Q: What does r2SCAN+rVV10 give for Ir(111) with a rhombohedral Al2O3(0001) overlayer (remark: an idealized interface; this method failed its lab check)?
A: The reciprocal of the relaxed-ion interface capacitance per unit area is -3.0 m²/F and the extra SiO₂-equivalent thickness with electronic and lattice screening is -1.0 Å.

Q: What does r2SCAN with HSE06 band edges give for the HfO2–crystalline TiW interface, interfacial oxygen 2 nm⁻² (remark: a learned potential made the glass; doubtful)?
A: The ΦBp is 4.114 eV.

Task: estimate the r2SCAN+rVV10 result for Ta(110) with a LaScO3(100) overlayer (remark: this method missed its lab check).
Answer: total (electronic + ionic) dielectric constant of the film's bulk phase along the interface normal 28.2 and bulk high-frequency dielectric constant of the film material along the film normal 4.65

Q: What does r2SCAN+rVV10 give for I-42d MgGeAs2(001) on Fd-3m Ge(100), fit 3 (remark: this method missed its lab check)?
A: The band offset VBM(MgGeAs2) − VBM(Ge) is -0.44 eV and the band offset CBM(MgGeAs2) − CBM(Ge) is 0.41 eV.

Q: What does r2SCAN+rVV10 with HSE06 band edges give for the InGaSb2(100) [zincblende (110)]/InSb(110) heterojunction (remark: not checked against measurements)?
A: The band offset VBM(InGaSb2) − VBM(InSb) is 0.05 eV and the band offset CBM(InGaSb2) − CBM(InSb) is 0.08 eV.

Task: estimate the r2SCAN result for V3B2 on AlGaN2(10-10).
Answer: interfacial energy γ 2.23 J/m^2

Q: What does r2SCAN+rVV10 give for Pnma Sb2Se3(100) on Pm-3m KMnF3(110)?
A: The interfacial work of separation is 0.39 J/m^2, the minimum atom–atom distance between film and substrate is 2.72 Å and the interface dipole barrier is -0.25 eV.

Q: What does r2SCAN give for the HfO2–crystalline Mo3Nb interface, interfacial oxygen 7 nm⁻² (remark: a learned potential made the glass)?
A: The vacuum work function of the separated metal slab is 5.509 eV and the unrelaxed work of separation is 3.051 J/m^2.

Task: estimate the r2SCAN with hybrid band edges result for the GaN/Ba2Ta2O7 interface (remark: a learned potential made the glass).
Answer: valence-edge offset (barrier for holes from GaN into Ba2Ta2O7) 1.166 eV

Q: What does r2SCAN give for the InSb/Ta2O5 interface (remark: a learned potential made the glass; this method failed its lab check)?
A: The density ρ of the insulating film is 6.855 g/cm3 and the insulator's high-frequency relative permittivity ε∞ is 3.909.

Q: What does r2SCAN+rVV10 give for MgTe2O5(010) with a La2O2Se(0001) overlayer?
A: The interfacial work of separation is 0.91 J/m^2, the minimum atom–atom distance between film and substrate is 1.97 Å and the interface dipole barrier is -0.42 eV.

Task: estimate the r2SCAN result for Al in place of Ge at the interface of GaAs on Ge(110) (1.46×10¹⁴ per cm²).
Answer: impurity energy at the interface relative to the Ge interior -0.21 eV

Q: What does HSE06 with r2SCAN's spin-orbit shift give for the SiH/HfNCl vdW heterojunction?
A: The computed band gap of HfNCl is 3.373 eV and the computed band gap of SiH is 2.907 eV.

Q: What does r2SCAN with hybrid band edges give for the 4H-SiC/Be0.6La0.4O1.2 interface (remark: a learned potential made the glass; this method failed a lab check: barrier for electrons)?
A: The conduction-edge offset (Be0.6La0.4O1.2 minus 4H-SiC) is 1.025 eV.

Q: What does r2SCAN with HSE06 band edges give for Ru2Si on CdSe(000-1) (remark: this method failed a lab check: a barrier's change between two contacts on one III–V crystal; this method failed a lab check: a barrier's change between two nitrides or other such compounds on Si or Ge)?
A: The ΦBn is 0.22 eV and the ΦBp is 1.20 eV.

Task: estimate the r2SCAN+rVV10 with HSE06 band edges result for a NbPd3(112) contact on MgPSe3(0001) (remark: this method failed a lab check: a barrier's change between two metals on one substrate).
Answer: ΦBn 1.47 eV and ΦBp 1.53 eV

Q: What does r2SCAN with HSE06 band edges give for the VRh/AlN(000-1) interface (remark: this method failed its lab check)?
A: The ΦBn is 2.11 eV and the ΦBp is 3.50 eV.

Task: estimate the r2SCAN+rVV10 result for Co2FeAl(110) with a NiSi(001) overlayer.
Answer: interfacial work of separation 3.40 J/m^2, minimum atom–atom distance between film and substrate 2.18 Å and contact potential difference -0.32 eV

Q: What does r2SCAN+rVV10 give for Ba3TiS5(001) with a SiS2(010) overlayer?
A: The interfacial work of separation is 0.28 J/m^2, the minimum atom–atom distance between film and substrate is 3.17 Å and the interface dipole barrier is 0.66 eV.

Task: estimate the r2SCAN+rVV10 with HSE06 band edges result for the CsO(011)/Ba4Sb2O(101) heterojunction.
Answer: band offset VBM(CsO) − VBM(Ba4Sb2O) -1.41 eV and band offset CBM(CsO) − CBM(Ba4Sb2O) 0.86 eV

Task: estimate the r2SCAN+rVV10 result for P-6m2 ZrTe(10-11) on C2/c Nb2O5(100).
Answer: minimum atom–atom distance between film and substrate 2.02 Å and interface dipole barrier -1.74 eV

Q: What does r2SCAN give for the ZrO2–crystalline W3Hf interface, interfacial oxygen 7 nm⁻² (remark: a learned potential made the glass)?
A: The vacuum work function of the separated metal slab is 4.483 eV and the unrelaxed work of separation is 2.702 J/m^2.

Q: What does a dielectric-dependent hybrid + spin-orbit coupling give for a LaLu0.75Al0.25O3/Ba0.5Ca0.5Zr0.25Sn0.75O3 heterostructure (substrate: Ba0.5Ca0.5Zr0.25Sn0.75O3(001))?
A: The band offset VBM(LaAl0.25Lu0.75O3) − VBM(Ba0.5Ca0.5Zr0.25Sn0.75O3) is 1.189 eV, the computed band gap of LaLu0.75Al0.25O3 is 6.383 eV and the computed band gap of Ba0.5Ca0.5Zr0.25Sn0.75O3 is 5.116 eV.

Task: estimate the r2SCAN+rVV10 with HSE06 band edges result for the TlInSe2(211)/tetragonal GeO2(110) heterojunction.
Answer: band offset VBM(TlInSe2) − VBM(GeO2) 3.27 eV